Formula	Symmetry	Theory	Lowest optical phonon frequency at Γ (imaginary shown as negative) [1/cm]
ordered Zr$_{0.6}$Ti$_{0.4}$N	C2/m, monoclinic	MACE-MPA-0 (machine-learned potential)	90.69